Q: What does HSE give for the (010) surface of Sc3FeC4 (Immm) (10.8 Å film)?
A: The net spin moment is 0.31 μB per atom.

Q: What does r²SCAN give for Hg substituting for Al (site 1 of 2) in Ta2Ru5Al3 (P-1) (1 in 9)?
A: The lattice parameter along the a axis is 4.345 angstrom, the b-axis length is 5.298 angstrom, the cell parameter along the c axis is 6.892 angstrom, the average distance from the dopant site to its 8 nearest neighbors is 2.722 angstrom and the change in average atomic volume is 1.435 %.